Task: estimate the r²SCAN result for tetragonal Dy11In6Si4 (I4/mmm, No. 139).
Answer: 3p-projected electron count per Si site in the occupied bands 3.1 and centroid of the occupied Si 3p PDOS (EF = 0) -1.94 eV

Q: What does r²SCAN give for tetragonal Ti10NiSnSb4 (I422, No. 97)?
A: The 3d-projected electron count per Ti site in the occupied bands is 3.0, the centroid of the occupied Ti 3d PDOS (EF = 0) is -1.39 eV, the 3d-projected electron count per Ni site in the occupied bands is 8.8, the centroid of the occupied Ni 3d PDOS (EF = 0) is -2.04 eV, the 5s-projected electron count per Sn site in the occupied bands is 1.4 and the centroid of the occupied Sn 5s PDOS (EF = 0) is -8.40 eV.

Task: estimate the r²SCAN+U result for monoclinic MnTiV4O12 (C2, No. 5).
Answer: 3d-projected electron count per Mn site in the occupied bands 5.1, manganese 3d band centre (filled states only, valence band top at zero) -2.58 eV, 3d-projected electron count per Ti site in the occupied bands 1.8, titanium 3d band centre (filled states only, valence band top at zero) -4.83 eV, 3d-projected electron count per V site in the occupied bands 2.9 and vanadium 3d band centre (filled states only, valence band top at zero) -4.29 eV

Q: What does r²SCAN give for orthorhombic BaPtSi2 (Pmmn, No. 59)?
A: The 5p-projected electron count per Ba site in the occupied bands is 6.0, the centroid of the occupied Ba 5p PDOS (EF = 0) is -13.60 eV, the 5d-projected electron count per Pt site in the occupied bands is 9.0, the centroid of the occupied Pt 5d PDOS (EF = 0) is -4.45 eV, the 3p-projected electron count per Si site in the occupied bands is 3.1 and the centroid of the occupied Si 3p PDOS (EF = 0) is -3.53 eV.

Task: estimate the r²SCAN result for orthorhombic Sc3AuGa3 (Imm2, No. 44).
Answer: 4p-projected electron count per Ga site in the occupied bands 2.5 and centroid of the occupied Ga 4p PDOS (EF = 0) -2.78 eV

Task: estimate the r²SCAN result for monoclinic Dy2Pt9Ge3 (C2/c, No. 15).
Answer: 5d-projected electron count per Dy site in the occupied bands 2.1, centroid of the occupied Dy 5d PDOS (EF = 0) -3.64 eV, 5d-projected electron count per Pt site in the occupied bands 9.0, centroid of the occupied Pt 5d PDOS (EF = 0) -3.67 eV, 4s-projected electron count per Ge site in the occupied bands 1.4 and centroid of the occupied Ge 4s PDOS (EF = 0) -10.04 eV

Task: estimate the r²SCAN result for Zr5Bi3N (P63/mcm).
Answer: 2p-projected electron count per N site in the occupied bands 4.1 and centroid of the occupied N 2p PDOS (EF = 0) -4.88 eV

Task: estimate the r²SCAN result for hexagonal Zr6ZnGa2 (P-62m, No. 189).
Answer: 4p-projected electron count per Ga site in the occupied bands 2.5 and centroid of the occupied Ga 4p PDOS (EF = 0) -1.82 eV